{"formula": "inverse trirutile Cr2WO6", "sg": "P42/mnm", "expt.": "density = 6680 kg/m³", "xc": "HSE", "computed minimum vertical gap between the valence and conduction bands [eV]": 3.15, "crystal density [g/cm^3]": 6.87, "energy relative to competing phases [meV/atom]": 0}
{"formula": "Ni₂₆Bi₁₅S₁₆", "sg": "P1", "xc": "r²SCAN+rVV10", "rigidity modulus [GPa]": 21, "elastic modulus (E) [GPa]": 57}
{"formula": "Hf₂TiSnO₈", "sg": "P2", "xc": "r²SCAN", "rigidity modulus [GPa]": 81, "elastic modulus (E) [GPa]": 212}
{"formula": "KBa₃GeSe₃", "sg": "I4̄3m", "xc": "HSE", "computed minimum vertical gap between the valence and conduction bands [eV]": 1.79, "computed band gap with SOC [eV]": 1.67}
{"formula": "HfNbO₃N", "sg": "P2₁", "xc": "r²SCAN", "cell volume per atom [Å³/atom]": 11}
{"formula": "Zr₃SiS₄", "sg": "R3̄m", "xc": "r²SCAN", "crystal density [g/cm^3]": 3.89, "energy relative to competing phases [meV/atom]": 180, "cohesive energy (E_coh) [eV/atom]": 5.69, "density of states at the Fermi level [per eV per atom]": 0.11}
{"formula": "TeSe", "sg": "P3₂21", "xc": "HSE06+D3", "heat of formation [eV/atom]": 0.0}
{"formula": "YSbO₃", "sg": "R3̄", "xc": "r²SCAN+U", "cell volume per atom [Å³/atom]": 19}
{"formula": "PmCd₂F₇", "sg": "I4/m", "xc": "r²SCAN+rVV10", "crystal density [g/cm^3]": 6.64, "energy relative to competing phases [meV/atom]": 50}
{"formula": "Sc2GeTe4", "sg": "R-3m", "xc": "r²SCAN+rVV10", "rigidity modulus [GPa]": 21, "elastic modulus (E) [GPa]": 53}
{"formula": "NaTaO₃", "sg": "R3̄c", "case": "(011̄2) face", "xc": "r²SCAN", "IP [eV]": 5.6}
{"formula": "Bi₂Ni₉Se₂S₆", "sg": "Pmmm", "xc": "r²SCAN", "heat of formation [eV/atom]": -0.4}
{"formula": "LuGeO₃", "sg": "P4₁2₁2", "xc": "r²SCAN", "self-trapping energy E_ST for electrons [eV]": 1.00, "separation between the self-trapped electron level and the bottom of the conduction band [eV]": 2.16, "self-trapping energy E_ST of an electron polaron on a metal or metalloid atom [eV]": 1.00}
{"formula": "KBaTeF", "sg": "P4/nmm", "xc": "HSE", "computed band gap [eV]": 2.9}
{"formula": "NdB₃N₄", "sg": "P6̄2c", "case": "(101̄1) face", "xc": "r²SCAN", "E_surf [J/m2]": 1.7}
{"formula": "LaAlTeO₆", "sg": "P3̄1c", "case": "(112̄4) face", "xc": "r²SCAN", "E_surf [J/m2]": 1.3}